Calculated properties

When the bond-breaking step MoO2F* → MoO2* + F* on carbon-precovered molybdenum (110), 7.1 C nm⁻² (1.12 nm² cell) is calculated with rev-vdW-DF2 (remark: this method missed its lab check on clean surfaces' barriers; the surface itself rearranges; the layer rearranges into a higher form than its reference, and a lower one may exist; the layer has a lower arrangement that the search missed; the barrier may be too high, as the path starts above the reactants' lowest state; the search may have missed a lower arrangement of the layer; may include a further rebuilding of the surface; DFT didn't follow the whole path), the reverse reaction barrier with respect to separately adsorbed products is 1.47 eV.